{"compound": "Co1 Nb1 Se2", "space_group": "P-4m2, no. 115", "system": "+1.2% (001) biaxial strain", "method": "rVV10+SOC", "density of states within about 0.2 eV of the Fermi energy [states/eV per atom]": 0.777, "largest local magnetic moment (spin contribution) [μ_B]": 0.730, "largest magnitude of the atomic orbital moment μL [μ_B]": 0.029}
{"compound": "Al1 K1 Se1 Te1", "space_group": "P21, no. 4", "method": "DFT-HSE06", "V/N [Å^3/atom]": 33}
{"compound": "Ag1 In1 Se1 Te1", "space_group": "R3m, no. 160", "system": "+2.4% (0001) biaxial strain", "method": "DFT-r2SCAN", "density of states within about 0.2 eV of the Fermi energy [states/eV per atom]": 0.252, "strain energy [meV atom⁻¹]": 8.821, "⟨σ∥⟩ (tension positive) [GPa]": 1.906}
{"compound": "C4H5N3Se", "space_group": "P-1, no. 2", "method": "HISS", "theoretical bandgap [eV]": 5.1}
{"compound": "Au2 Sc2 Zn3", "space_group": "C2/m, no. 12", "method": "DFT-r2SCAN", "density of states within about 0.2 eV of the Fermi energy [states/eV per atom]": 0.492}
{"compound": "Au4 Sb1 Sn1", "space_group": "P4mm, no. 99", "method": "OFR2", "V/N [Å^3/atom]": 20}
{"compound": "Ba2 Ge1 Mg6 Si2", "space_group": "Imm2, no. 44", "method": "DFT (LDA)", "density of states within about 0.4 eV of the Fermi energy [states/eV per atom]": 0.387}
{"compound": "Nb2Ti3Mo4", "space_group": "P-3m1", "method": "DFT-PBEsol", "frequency of the lowest Γ-point optical mode (negative values denote imaginary frequencies) [1/cm]": 110.0}
{"compound": "Nb2PtNi", "space_group": "P21/m", "method": "DFT-r2SCAN", "E_form [eV per atom]": -0.4}
{"compound": "Co4 Ir3 Ru1", "space_group": "C2/m, no. 12", "system": "parallel spin alignment", "method": "DFT (LDA)", "largest local magnetic moment (spin contribution) [μ_B]": 0.952}
{"compound": "Ag4 Au1 Er1", "space_group": "F-43m, no. 216", "method": "PET-OMat-S (machine-learned potential)", "remark": "not the ground state", "frequency of the lowest Γ-point optical mode (negative values denote imaginary frequencies) [1/cm]": 11.24}
{"compound": "SnZr3S4Se4", "space_group": "P3m1", "method": "EV93", "remark": "doubtful: so small a gap may close between the k-points", "theoretical bandgap [eV]": 0.0}